First-principles data

| formula | symmetry | case | theory | volume [Å3/atom] |
|---|---|---|---|---|
| Y₃Tl | Pm3̄m, No. 221 | -1.5% biaxial strain parallel to (111) | r2SCAN meta-GGA | 28 |
| In2Se | Pn-3m | - | CHGNet 0.3.0 (machine-learned potential) | 46 |
| Ca4SnGeS6 | C2/m | - | DFT-LDA | 22 |
| Cu₆Ge | R3̄m, No. 166 | - | PET-MAD-S 1.6 (machine-learned potential) | 12 |
| K₂InH₅ | P4/mmm, No. 123 | - | vdW-DF3-opt1 | 17 |
| KAlHf₂O₆ | Amm2, No. 38 | - | PET-OMat-S (machine-learned potential) | 14 |
| CuAuSn6 | R-3 | - | r2SCAN meta-GGA | 24 |
| Sc₂Ti₂O₇ | Fd3̄m, No. 227 | - | DFT (PBEsol) | 11 |